crystal & space group & functional & remark & excess enthalpy over a mechanical mixture of P-6m2 Ti$_{4}$AlC$_{2}$O and P-6m2 Ti$_{4}$AlN$_{2}$O [meV/atom] \\
\hline
AlCNOTi$_{4}$ & Imm2 & hybrid DFT (HSE06) & doubtful: it includes the strain energy of another functional's geometry & -30.93 \\